Simulation summary

At the transition-state theory on rev-vdW-DF2//r2SCAN+rVV10 (no better than guessing on published processes) level, the initial uptake of tetrakis(dimethylamido)hafnium with no inhibitor on pair of bare W(110) and, as its reference, amorphous Ta2O5 with 4.7 OH/nm² (precursor at 10 Pa) (remark: this method missed its lab check on sticking probabilities; first steps on ideal surfaces, not a film's selectivity; one patch of a glass that a learned potential made; the slab has a lower form; this approach missed its lab check on selectivity; uptake on Ta2O5 may be too high; uptake on W(110) may be too high) shows a lg of the substrate-to-substrate uptake rate ratio, W(110) divided by Ta2O5, T = 150 °C of 0.0, a lg of the substrate-to-substrate uptake rate ratio, W(110) divided by Ta2O5, T = 250 °C of 0.0 and a lg of the substrate-to-substrate uptake rate ratio, W(110) divided by Ta2O5, T = 350 °C of 0.0.